First-principles data

In–As bond oxidation in In(OH)2(H2O)-AsH2 (InAs cluster model) by aqueous Br2, stepwise oxidative pathway, 1 M etchant, 3 added explicit waters
functional: LC-ωPBE-D3(BJ)/SMD//B3LYP-D4
remark: this method missed its lab check; the change with temperature is unreliable; rough, as its top isn't a saddle; the metal has fewer neighbors than in many solids, so may react far more easily than its film; the metal may hold too few waters; ωB97M-V's barriers on metals are below measured ones
log10 of the Eyring rate per bond in s⁻¹ (80 °C, 1 mol/L of etchant): 10.8

bare NiAl(110), C atom (bonded to 3 H and C) of intact adsorbed EtNH2, coverage 1.08 per nm²
functional: r2SCAN on r2SCAN+rVV10 geometries
remark: the hole is probably overscreened in this small cell; a charge-transfer final state, so the main line may lie higher
Bader charge of C (with the core hole, counting its charge): -1.16 e
adsorbate's gain of Bader electrons with the core hole (which overstates the charge transfer): 0.53

reaction Co(EtCp)2(g) + AlCl3(g) + 13/2 H2(g) → CoAl(s) + 7 C2H4(g) + 3 HCl(g)
functional: RPBE//rev-vdW-DF2
remark: this method missed its lab check, putting depositions too far uphill
electronic reaction energy: 2.19 eV
reaction free energy with each gas at 1 bar (200 °C): 0.78 eV
reaction free energy with each gas at 1 bar (300 °C): 0.37 eV
reaction free energy with each gas at 1 bar (400 °C): -0.01 eV

interstitial O in amorphous InGaZnO4 (cooled at 270 K/ps), at a site where it rests at charge 0 as a peroxide ion, with O bonded to Zn at 2.01 Å, Zn at 2.05 Å, In at 2.34 Å, and O bonded to Zn at 2.06 Å, Ga at 2.14 Å, Fermi level at the conduction band minimum, against ½O2
functional: HISS
remark: a learned potential made the glass; not checked against measurements, and a related check on crystals missed; one site in one model
formation energy (charge -2): -2.14 eV

supported 2-atom Sb cluster on adsorbate-free C54-TiSi2(001), lowest-energy structure found, surface reactions included
functional: RPBE
remark: the same calculation in r2SCAN+rVV10 missed its lab check; it reacts with the surface, and a lower structure may well be missing; the thin slab distorts; the surface is metastable, as it has a lower form
binding energy per atom against isolated adatoms (positive if bound): -0.39 eV
binding energy per atom against free atoms (positive if bound): 3.02 eV

α-quartz SiO2(10-10) with a vicinal silanol density of 7.6 nm⁻², etch step (*O)Si(OH)3 + H2O(g) + H2O(g) → *OH + H2O(g) + Si(OH)4(g) (H2O breaking the last Si-O back bond, with a second H2O as the proton's relay; once the site has reacted with 2 H2O), 1.31 nm² supercell
functional: r2SCAN+rVV10
remark: not checked against measurements; a better way to the gas may need less; other bonds change too
desorption energy of both gaseous products: 1.94 eV

monolayer boron phosphide on a polar monolayer of α-In2Se3-type Ga2S3, 2×2 on √3×√3 cells, rotated by 30°, the polar layer strained to fit, the polar layer's dipole away from boron phosphide, which lies on its sixfold side
functional: r2SCAN+rVV10
remark: not checked against measurements
valence band edge of boron phosphide relative to the vacuum below the polar layer: -4.037 eV

aqueous oxidation of the Ge-Si bond of Ge(OH)-Si at a corner of a ten-atom cage cut from silicon and capped with H, as on a (111) face, with Si elsewhere (a cluster model of SiGe) by peracetic acid, stepwise oxidative pathway, 1 M etchant, 3 added explicit waters
functional: ωB97M-V/SMD//B3LYP-D4
remark: this method missed its lab check; ωB97M-V's barriers for Ge and SiGe are far above those from measured etch rates
gas-phase electronic part of the Gibbs energy barrier at 25 °C: 3.9 kJ/mol
continuum solvation part of the Gibbs energy barrier at 25 °C: 10.9 kJ/mol
zero-point part of the Gibbs energy barrier at 25 °C: 3.3 kJ/mol
thermal enthalpy part of the Gibbs energy barrier at 25 °C: -1.5 kJ/mol
entropic (-TΔS) part of the Gibbs energy barrier at 25 °C: 60.7 kJ/mol

TaCl5 adsorbed on hydroxylated monoclinic HfO2(001), with 7.6 bridging OH per nm², coverage 0.95 per nm², intact
functional: ωB97M-V//r2SCAN+rVV10
remark: not checked against measurements
adsorption energy (negative if bound): -2.57 eV

zinc-blende ZnSe (space group F-43m), interstitial Ag
functional: r²SCAN
Bader charge of the Ag atom (defect charge +1): 0.31 e

zinc-blende indium(III) phosphide, N_P–Vac_P center, charge 0, spin 1/2, about C1 symmetry, nucleus: In with 1 N at 2.25 Å and 2 P at 2.64 Å, with the most spin
functional: PBEsol on HSE06 geometries
remark: this charge is never the stable one
net spin on the atom (in its Voronoi cell): 0.284 electrons

reaction of [SiF3(SiH2BH3)]⁻ with H2O2 in water to give [SiF3(OSiH2BH3)]⁻ and H2O, 1 molar in pure water, molecules treated as undissociated, explicit solvent omitted
functional: ωB97M-V/C-PCM//B3LYP-D4
remark: checked against only a few measurements
Gibbs energy of reaction at 25 °C: -526.0 kJ/mol

hexagonal La2O3 (space group P-3m1), Cr on La's site, net spin 0 μB at charge +3 and 1 μB at charge +2
functional: r²SCAN
remark: such barriers missed their lab check, and real ones can be far lower
Marcus capture barrier (electron capture at charge +3): 1.60 eV

TaHF4 + H2 → TaH2F3 + HF (gas-phase protonolysis)
functional: ωB97X-D3(BJ)
reaction entropy at 298 K and 1 bar: 23.0 J/(mol K)
zero-point contribution to the reaction enthalpy: 11.5 kJ/mol

Si(CH3)2(OCH3)2 + CH3OH → Si(CH3)(OCH3)3 + CH4 (gas-phase protonolysis)
functional: transition-state theory with Eckart tunneling on PBE0-D3(BJ)//ωB97X-D3(BJ)
remark: the same calculation in ωB97M-V missed its lab check on rates
log10 of the rate constant in cm³ molecule⁻¹ s⁻¹ (100 °C, high-pressure limit): -37.6
log10 of the rate constant in cm³ molecule⁻¹ s⁻¹ (200 °C, high-pressure limit): -32.9
log10 of the rate constant in cm³ molecule⁻¹ s⁻¹ (300 °C, high-pressure limit): -29.8
log10 of the rate constant in cm³ molecule⁻¹ s⁻¹ (400 °C, high-pressure limit): -27.6

near-interface C_O in a-SiO2/a-InGaZnO4 (model 2), 3.4 Å from interface 2 on the amorphous InGaZnO4 side
functional: HSE
remark: one site in one model; one charge is only metastable; includes a wider rearrangement of the stack; its depth differs with its charge; this method missed its lab check
transition level above valence band of amorphous InGaZnO4 (+4/+3): 3.97 eV

amorphous In-Ga-Zn oxide (In:Ga:Zn = 1:2:1), Zn atom (bonded to 4 O; 3.28 Å from the defect) at an O vacancy (charge +2; the missing O was bonded to 2 In, 1 Ga and 1 Zn; nearest metals Ga at 2.1 Å, In at 2.3 Å, Zn at 2.6 Å, In at 3.1 Å and Zn at 3.3 Å)
functional: HSE06 on r2SCAN geometries
remark: such values missed their lab check; a learned potential made the glass
quadrupole coupling C_Q of ⁶⁷Zn: 15.5 MHz

3C-gallium(III) phosphide, Vac_Ga–H_i center, net charge -2 e
functional: r²SCAN
remark: such values missed their lab check, which had only other elements; one k-point can split like atoms by about 0.3 eV
initial-state P 2p binding-energy shift from the perfect crystal (one atom 2.0 Å from the defect's centre): -0.35 eV
initial-state P 2p binding-energy shift from the perfect crystal (mean over 3 atoms 2.4 Å from the defect's centre): -1.38 eV
initial-state Ga 2p binding-energy shift from the perfect crystal (mean over 3 atoms 3.5 Å from the defect's centre): -0.45 eV
initial-state Ga 2p binding-energy shift from the perfect crystal (mean over 6 atoms 3.8 Å from the defect's centre): -0.74 eV
initial-state Ga 2p binding-energy shift from the perfect crystal (mean over 3 atoms 4.2 Å from the defect's centre): -0.73 eV

4H-SiC (space group P63mc), Mg on Si's site next to Sc on Si's site, 4H polytype, charge 0, spin 3/2, on the hexagonal site of Si and the quasi-cubic site of Si, about Cs symmetry, nucleus: C with 2 Si at 1.82 Å, 1 Mg at 2.08 Å and 1 Sc at 2.10 Å, with the most spin
functional: HSE
remark: the ground state is unsure
isotropic ¹³C hyperfine coupling a: 14.2 MHz
axial ¹³C hyperfine coupling b (A∥ = a + 2b): 17.9 MHz
net spin on the atom (in its Voronoi cell): 0.618 electrons
net s spin on the atom (in its PAW sphere): 0.017 electrons
net p spin on the atom (in its PAW sphere): 0.325 electrons

Ni(CH2CHCH2)2 + HBr → Ni(CH2CHCH2)Br + CH3CHCH2 (gas-phase protonolysis)
functional: PBE0-D3(BJ)//ωB97X-D3(BJ)
remark: the same calculation in ωB97M-V missed its lab check on transition metals' reaction enthalpies
reaction enthalpy at 298 K: -36.2 kJ/mol

bare Cu(100) surface, ordered monolayer of the carboxylic acid C12H22O2 (R-COOH → RCOO* + ½ H2, R = undec-10-enyl), 5.26 molecules/nm², 2 per cell
functional: r2SCAN+rVV10 on rev-vdW-DF2 geometries
remark: not checked against measurements
reaction energy per molecule (from the uncoated surface and the gas, negative if favourable): -2.07 eV
work function of the uncoated surface: 4.66 eV

interstitial Ru in amorphous Zn2SiO4, ground-state site in each structural model, averaged over models
functional: HSE06 on r2SCAN geometries
remark: not checked against measurements; a learned potential made the glass
transition level above valence band (+3/+2): 1.97 eV

bare Au(111) following chlorine adsorption, 10.3 × 10¹⁴ cm⁻² Cl added, reaction Cl(g) → Cl(surface), surface unit cell of 0.87 nm²
functional: rev-vdW-DF2//r2SCAN+rVV10
remark: r2SCAN+rVV10 missed its lab check; a rebuilt layer, which a real surface needn't reach
mean reaction energy (from zero up to this coverage): -2.23 eV

reaction Al(C2H5)(Cp)* → Al(Cp)* + C2H5* on Al-terminated Ni2Al3(10-11)
functional: rev-vdW-DF2
remark: this method missed its lab check; an adsorbate's ring lies on the surface, and has nearly left its metal; the barrier may be far too high, as the path may not begin at the reactant's lowest pose
activation barrier from the adsorbed reactant: 0.70 eV